[r²SCAN+U] TlBaPuCl6 in Cc, #9: EFG tensor eigenvalue Vzz for Tl = 1.36 ×10²¹ V/m², EFG asymmetry parameter η at the Tl site = 0.47, EFG tensor eigenvalue Vzz for Ba = 6.58 ×10²¹ V/m², EFG asymmetry parameter η at the Ba site = 0.17, unsigned quadrupole coupling constant (QCC) of Ba = 37.6 MHz, highest Ba NQR frequency = 18.9 MHz
[r2SCAN] MgCr4S8 in R-3m, #166: theoretical energy gap = 0.00 eV
[r2SCAN] LaY3O6 in Ia-3, #206: electron occupation of the 2p subshell per oxygen atom = 4.9, mean energy of the filled oxygen 2p states measured from the valence band edge = -1.39 eV
[r2SCAN] Mn2RhN in R-3m, #166: EFG tensor eigenvalue Vzz for N = -1.02 ×10²¹ V/m², EFG asymmetry parameter η at the N site = 0.56, unsigned quadrupole coupling constant (QCC) of N = 0.504 MHz, highest N NQR frequency = 0.448 MHz
[r2SCAN] Sr2Rh2Zn3 in C2/m: intraband plasma frequency = 3.83 eV, root mean square (RMS) electron velocity on the Fermi surface = 5.27 ×10⁵ m/s, resistivity–mean free path product (ρλ) = 18.5 ×10⁻¹⁶ Ω m², plasma frequency along the direction where it is lowest = 2.89 eV, maximum plasma energy ħω_p = 4.46 eV, electrical resistivity times electron mean free path (ρ·λ) for transport along the best axis = 14.9 ×10⁻¹⁶ Ω m²
[r²SCAN+SOC] Cs2K4Be2O5 in C2/m, #12: valence-band spin splitting = 0.00 meV, linear spin-splitting coefficient for holes = 0.00 eV Å, spin splitting ΔCB = 0.00 meV, linear spin-splitting coefficient of the conduction band = 0.00 eV Å
[r2SCAN] Zr3C2P in P63/mmc: average Zr Bader charge = 1.91 e, average C Bader charge = -2.09 e, average P Bader charge = -1.54 e
[r²SCAN+rVV10] Y8Si3PTe4 in R-3m, #166: Te 5s-band center vs. EF (occupied states) = -12.06 eV, electron occupation of the 5p subshell per tellurium atom = 4.6, Te 5p-band center vs. EF (occupied states) = -3.69 eV
[r2SCAN] CaPtSn3 in I4mm, #107: shear elastic modulus = 10.8 GPa, Young's modulus E = 30.7 GPa, Poisson's ratio = 0.43, calculated density = 7.68 g/cm3, inverse volume compressibility = 70.5 GPa, universal elastic anisotropy index = 0.79
[r²SCAN+rVV10] Sn6PSe3S2 in C2/m, #12: ⟨ε2^inter⟩ (800–2500 nm) = 11
[r2SCAN] MgCu4P3 in P4/mmm: D(EF) = 0.20 per eV per atom
[r²SCAN+U+rVV10 shifted to the HSE06 gap] RbInCrBr6 in P312, #149: ordinary refractive index at 589 nm = 2.37, RI at 589 nm (along c) = 1.95
[r²SCAN+SOC] BaCeV2O8 in P-3m1: valence-band spin splitting = 0.00 meV, linear spin-splitting coefficient for holes = 0.00 eV Å, spin splitting ΔCB = 0.00 meV, linear spin-splitting coefficient of the conduction band = 0.00 eV Å
[r2SCAN] CaRh2PdGa4 in R-3m, #166: reflectivity for light of wavelength 450 nm = 46 %, reflectivity for light of wavelength 550 nm = 54 %, reflectivity for light of wavelength 633 nm = 62 %, reflectivity for light of wavelength 650 nm = 63 %
[HSE06] Zr2TiPd4Sb4 in I-42m, #121: theoretical Eg^dir = 1.16 eV, theoretical electronic band gap Eg with SOC included = 0.78 eV, theoretical minimum direct band gap with spin-orbit coupling = 1.12 eV
[r2SCAN] Cs2NiH6 in Fm-3m, #225: pressure coefficient of the band gap dE_g/dP = 21.7 meV/GPa, theoretical hydrostatic deformation potential of the gap (dE_g/dlnV) = -0.31 eV, theoretical hydrostatic deformation potential of the lowest direct gap (dE/d ln V) = -0.42 eV, inverse volume compressibility = 14.4 GPa
[r²SCAN+U+rVV10] Cs2KCu2Br6 in C2/m, #12: magnetic moment at the Cu site = 0.25 μ_B
[r2SCAN] La2Pt3Zn4In in P-4m2, #115: unscreened Drude plasma energy = 4.47 eV, minimum Drude plasma frequency over polarization directions = 2.85 eV, ħω of the lowest plasmon = 12.94 eV, Q_LSP (−ε′/ε″) at 633 nm = 0.51, total solar absorptance of an opaque surface = 37 %, visible transmittance T_vis at a film thickness of 10 nm = 34 %
[r2SCAN] GaAlBi in P2_1/m, #11: ε1 at 633 nm = -22, imaginary dielectric function ε2(633 nm) = 26
[r2SCAN] V4As3 in C2/m: electron occupation of the 3d subshell per vanadium atom = 4.0, V 3d-band center vs. EF (occupied states) = -1.90 eV, electron occupation of the 4s subshell per arsenic atom = 1.6, As 4s-band center vs. EF (occupied states) = -11.82 eV, electron occupation of the 4p subshell per arsenic atom = 3.8, As 4p-band center vs. EF (occupied states) = -3.98 eV
[r²SCAN+rVV10] ZnAs2O4 in P21/c: electron occupation of the 2p subshell per oxygen atom = 5.1, mean energy of the filled oxygen 2p states measured from the valence band edge = -3.27 eV
[r2SCAN] TaNb12In3 in Pmmm, #47: width of the hyperbolic frequency range = 0.00 eV, ⟨ε2^inter⟩ (800–2500 nm) = 60
[r2SCAN] Ba3Cu9Zn2 in Immm, #71: D(EF) = 0.37 per eV per atom
[r2SCAN] Sc2ZrZn3 in P4/mmm: shear elastic modulus = 50.0 GPa, Young's modulus E = 127 GPa, Poisson's ratio = 0.27, calculated density = 5.67 g/cm3, inverse volume compressibility = 91.5 GPa, universal elastic anisotropy index = 1.5